Relaxed structures from a DFT study of the gas-phase protolysis TaCp(CO)4 + HBr → TaBr(CO)4 + CpH

They can include metastable forms and fragments. Learned potentials proposed many of the starting structures.

A free molecule (1 Br, 4 C, 4 O and 1 Ta atoms, singlet), relaxed in ωB97X-D3(BJ):
10
pbc="F F F"
Ta 0.625 0.427 0.565
Br 2.254 1.544 2.025
C -1.166 1.26 -0.056
O -2.148 1.758 -0.376
C 0.854 -1.474 -0.223
O 1.021 -2.529 -0.639
C -0.935 -0.766 1.222
O -1.785 -1.42 1.628
C 0.622 0.551 -1.502
O 0.658 0.648 -2.644

The products' complex (1 Br, 9 C, 6 H, 4 O and 1 Ta atoms, singlet), relaxed in ωB97X-D3(BJ):
21
pbc="F F F"
Ta 0.365 -0.317 -0.551
C -0.12 1.661 1.446
H -0.653 2.167 2.281
C 0.191 0.193 1.721
H 0.857 -0.119 2.527
C -0.937 -0.608 1.329
H -1.219 -1.583 1.724
C -1.687 0.164 0.383
H -2.636 -0.125 -0.067
C -0.996 1.414 0.222
H -1.423 2.231 -0.362
C -0.813 -1.977 -0.941
O -1.483 -2.892 -1.14
C -0.26 0.936 -2.228
O -0.563 1.666 -3.042
C 1.97 -1.284 0.564
O 2.821 -1.702 1.187
C 1.435 -1.397 -2.248
O 1.914 -1.979 -3.085
Br 2.458 1.307 -0.929
H 0.781 2.244 1.209
